Within r²SCAN+D3(BJ), CaGeSr (10-10) [P-62m, no. 189] (20.8-Å-thick slab) is found to have a surface energy of 0.85 J/m2.
Within DFT-HSE06, the (001) surface of KICl2 [C2/c] (8.7 Å film) is found to have a surface energy of 0.05 J/m2.
Within DFT-r2SCAN, Ca₂Cu₃Zn (10-10) [P6₃/mmc, no. 194] (4.6-Å-thick slab) is found to have a surface energy of 0.72 J/m2.
Au₂Pd₈Te (110) [C2/m, no. 12] (11.6-Å-thick slab) was studied in DFT-HSE06 (remark: doubtful: it includes the strain energy of another functional's geometry), where its surface energy equals 1.30 J/m2.
Within DFT-PBEsol, SSb₄Sc₅ (100) [I4/mmm, no. 139] (4.0-Å-thick slab) is found to have a surface energy of 0.97 J/m2.
perovskite O₃VY (100) [Pnma, no. 62] (5.6-Å-thick slab) was studied in DFT-PBEsol, where its surface energy equals 1.47 J/m2.
The (001) surface of Ti3SiC [Pnma] (17.6 Å film) was studied in N12 (remark: doubtful: it includes the strain energy of another functional's geometry), where its surface energy equals 2.71 J/m2.
Within HISS, rubidium tin trichloride (010) [Amm2, no. 38] (7.6-Å-thick slab) (remark: doubtful: it includes the strain energy of another functional's geometry) is found to have a surface energy of -0.05 J/m2.